DFT results

According to HSE06, Rb3ErV2O8 (space group P-3m1, trigonal) (remark: not the ground state) has a calculated bandgap energy of 5.0 eV.